Computed values

Calculations on Cu$_6$ZnO$_8$ (Fm-3m) with DFT-r2SCAN yield a shear modulus G of 35 GPa and a modulus of elasticity of 99 GPa.
Calculations on Cd$_2$Ir$_2$O$_7$ (Fd-3m) with DFT-r2SCAN (remark: the magnetic order is undecided) yield a maximum magnetic moment on an individual atom of 0.45 μ_B, a μ$_{0M}$ of 0.08 T, an absolute spin polarisation at the Fermi level of 31 % and a magnetic energy difference ΔE = E$_{other}$ − E$_{FM}$ (lowest-energy other order) of -4 meV per magnetic atom.